DFT results

formula & space group & system & method & remark & result \\
\hline
In$_{3}$Ga$_{3}$P$_{2}$As$_{4}$ & C222 & - & evGW0@r²SCAN & - & calculated band gap 1.04 eV \\
Ag$_{2}$GeSSe$_{2}$ & Cmc2$_{1}$ & (0 1 0)-oriented surface, film thickness 7.1 Å & r2SCAN meta-GGA & - & electron affinity 4.35 eV \\
ZrTiSnS$_{6}$ & R3 & two-dimensional structure, 1L & rVV10 & - & mean distance to the nearest neighbour 2.489 Å; height between the outermost atoms 2.913 Å; lattice constant a 6.308 Å \\
SrAu$_{3}$Sn$_{2}$ & P$\bar{1}$ & - & DFT (PBEsol) & - & density of states within about 0.4 eV of the Fermi level 0.343 states/eV per atom \\
Cs$_{2}$NbSeCl$_{5}$ & I4mm & (1 0 0)-oriented surface, film thickness 7.3 Å & DFT-LDA & - & ionization energy 6.46 eV \\
BaPd5Au7 & Imm2 & - & PET-OMat-S (machine-learned potential) & - & bulk modulus 105 GPa \\
delafossite YCuO$_{2}$ & R$\bar{3}$m & P dopant on an O site, on 1 of 26 sublattice sites & r²SCAN+rVV10 & - & net spin moment of the cell 1 μB; largest spin moment on one atom 0.238 μB \\
BaRu$_{2}$Ge$_{2}$ & Fddd & - & r²SCAN+SOC & - & density of states within about 0.4 eV of the Fermi level 0.315 states/eV per atom \\
Ti$_{6}$InSb$_{2}$ & P$\bar{6}$2m & (10$\bar{1}$0)-oriented surface, film thickness 12.5 Å & DFT (PBEsol) & - & density of states within about 0.2 eV of the Fermi level 1.272 states/eV per atom \\
NbRh & P2/m & Ti dopant on a Nb site (site 1 of 2), on 1 of 12 sublattice sites & HSE06 hybrid DFT & doubtful: the cell isn't fully relaxed & substitution energy -1.29 eV \\
CrRh$_{3}$ & I4/mmm & (1 0 0)-oriented surface, film thickness 5.6 Å & PBEsol+DMFT & - & largest lasting moment of a d shell in the paramagnet 3.814 μB; largest instantaneous moment of a d shell 4.008 μB \\
LaZnAsN & R3m & - & DFT (PBEsol) & - & elastic Debye temperature 238.6 K \\
SnGe5C2 & Pmm2 & - & r2SCAN meta-GGA & - & calculated band gap 0.00 eV \\
Ti2Nb2CN3 & P4/mmm & - & DFT-LDA & doubtful: it includes the strain energy of another functional's geometry & formation energy -1.71 eV/atom \\
RhAl4Ge & I41/amd & - & PBEsol+DMFT & - & largest lasting moment of a d shell in the paramagnet 0.028 μB; largest instantaneous moment of a d shell 1.073 μB; mass enhancement of the quasiparticles 1.006 \\
Sr$_{2}$CoPtO$_{6}$ & I4/m & (1 0 0)-oriented surface, film thickness 7.9 Å & DFT (PBEsol) & - & work function 5.16 eV \\
6R-TaS$_{2}$ & R3m & Nb dopant on a Ta site (site 2 of 2), dopant: Nb, 25% & PBEsol+DMFT & - & largest lasting moment of a d shell in the paramagnet 0.252 μB; largest instantaneous moment of a d shell 1.696 μB \\
Ag$_{8}$In$_{3}$ & C2/m & (1 0 0)-oriented surface, film thickness 4.5 Å & r2SCAN meta-GGA & - & surface energy 0.94 J/m2 \\
Ta$_{5}$S$_{8}$ & - & Nb dopant on a Ta site (site 1 of 3) in a sheet, on 1 of 10 sublattice sites & DFT (PBEsol) & - & work function 5.81 eV \\
HfVGe & P4/nmm & (0 0 1)-oriented surface, film thickness 7.2 Å & DFT (PBEsol) & - & density of states within about 0.2 eV of the Fermi level 1.341 states/eV per atom \\
ordered BeGeP$_{0.5}$Sb$_{0.5}$As & P1 & - & SOGGA11 & doubtful: it includes the strain energy of another functional's geometry & formation energy -0.14 eV/atom \\
ordered Sn$_{0.0625}$Ge$_{0.125}$Si$_{0.8125}$ & P$\bar{4}$2m & - & HSE06 hybrid DFT & - & calculated widest gap near the Fermi level 0.871 eV; calculated gap between filled and empty levels 0.871 eV \\
BiI & P$\bar{1}$ & - & r²SCAN+D3(BJ) & - & lattice constant a 4.377 Å; lattice constant b 7.666 Å; lattice constant c 20.28 Å \\
La$_{6}$RhSn$_{2}$ & P$\bar{6}$2m & - & DFT (PBEsol) & - & formation energy -0.60 eV/atom \\
Ti$_{12}$AgZn$_{3}$ & P4/mmm & Cu dopant on a Zn site (site 2 of 2), on 1 of 6 sublattice sites & DFT (PBEsol) & - & density of states within about 0.4 eV of the Fermi level 1.333 states/eV per atom \\
CrB-type MnB & - & (1 0 0)-oriented surface, film thickness 7.3 Å & DFT (PBEsol) & - & density of states within about 0.2 eV of the Fermi level 0.708 states/eV per atom; spin polarisation near the Fermi level 4.58 %; largest spin moment on one atom 2.476 μB \\
scheelite-type ScVO$_{4}$ & I4$_{1}$/a & (0 0 1)-oriented surface, film thickness 13.2 Å & SevenNet-0+D3(BJ) (machine-learned potential) & - & surface energy 0.72 J/m2 \\
Ca$_{3}$ZnN & Pm$\bar{3}$m & - & DFT (PBEsol) & - & bulk modulus 51 GPa \\
CdSiP$_{2}$ & I$\bar{4}$2d & Gd dopant on a Cd site, on 1 of 8 sublattice sites & DFT (PBEsol) & - & lattice constant a 5.733 Å; lattice constant c 10.32 Å; mean distance from the doped site to its 4 nearest neighbours 2.684 Å; change in volume per atom 1.353 % \\
Si$_{4}$CGe$_{3}$ & Pmm2 & Bi dopant on a Si site (site 8 of 8), dopant: Bi, 6.25% & r²SCAN+SOC & - & density of states within about 0.4 eV of the Fermi level 0.092 states/eV per atom \\
Ag7Au2 & C2/m & - & r2SCAN meta-GGA & - & density 12.23 g/cm³; mean distance to the nearest neighbour 2.890 Å; lattice constant a 9.622 Å; lattice constant b 2.912 Å; lattice constant c 11.96 Å; β of the conventional cell 111.4 ° \\
YbPb3 & Pm-3m & (111) surface, 11.1 Å film & r2SCAN meta-GGA & doubtful & density of states within about 0.2 eV of the Fermi level 0.607 states/eV per atom \\